AcLa (space group #123) | r²SCAN | volume 41.4 Å³/atom
GaInN₈Sc₄Y₂ (space group #42) | GGA-PBEsol | volume 12.0 Å³/atom
CdMgO₄Zn₂ (space group #38) | MACE-MPA-0 (machine-learned potential) | volume 14.1 Å³/atom
Bi₅Si₃ (space group #221) | r²SCAN | volume 27.8 Å³/atom